First-principles data

Ru2ZnAl3 (space group P4/mmm), (101) surface, 5.8 Å film by PET-MAD-S 1.6 (machine-learned potential) -> surface formation energy 2.48 J m-2
(11-20) AgSe2Y surface (space group P-3m1, No. 164), 4.0 Å thin film by HSE06 hybrid DFT -> surface formation energy 0.37 J m-2
(10-10) Ga5IrSc3 surface (space group P-62m, No. 189), 5.7 Å thin film by r2SCAN meta-GGA -> surface formation energy 1.61 J m-2
BaLaAgS3 (space group P21/m), (010) surface, 6.4 Å film by MACE-MPA-0 (machine-learned potential) -> surface formation energy 0.72 J m-2
Ta3Mo (space group Fm-3m), (110) surface, 4.6 Å film by EAM (force field) -> surface formation energy 2.07 J m-2
La3InSn3 (space group C2/m), (001) surface, 14.7 Å film by r2SCAN meta-GGA -> surface formation energy 0.77 J m-2
(10-10) AlHf2N MAX phase surface (space group P6_3/mmc, No. 194), 13.7 Å thin film by HSEsol (remark: doubtful: it includes the strain energy of another functional's geometry) -> surface formation energy 2.77 J m-2
(001) Cu5Pd4 surface (space group Immm, No. 71), 10.6 Å thin film by PET-MAD-S 1.6 (machine-learned potential) -> surface formation energy 1.69 J m-2
(100) AsGeNb surface (space group P4/nmm, No. 129), 5.3 Å thin film by HSE06 hybrid DFT (remark: doubtful: it includes the strain energy of another functional's geometry) -> surface formation energy 1.85 J m-2
MgRuGa2 (space group P21/c), (010) surface, 11.1 Å film by r2SCAN meta-GGA -> surface formation energy 1.64 J m-2
(001) O4RhTa surface (space group P2/c, No. 13), 5.1 Å thin film by HSE06 hybrid DFT -> surface formation energy 1.55 J m-2
(110) Ag3Al2Cu surface (space group P4mm, No. 99), 8.6 Å thin film by GAM (remark: doubtful: it includes the strain energy of another functional's geometry) -> surface formation energy 1.14 J m-2
(001) CaF6Sn surface (space group Fm-3m, No. 225), 8.4 Å thin film by HSE06 hybrid DFT -> surface formation energy 0.31 J m-2
Sr2TeBr2 (space group P-3m1), (11-20) surface, 9.5 Å film by DFT (PBEsol) -> surface formation energy 0.43 J m-2
(110) GePt2Y surface (space group Pnma, No. 62), 7.6 Å thin film by BLYP (remark: doubtful: it includes the strain energy of another functional's geometry) -> surface formation energy 0.74 J m-2
(010) Ag3Al5 surface (space group Cm, No. 8), 7.3 Å thin film by DFT (PBEsol) -> surface formation energy 1.12 J m-2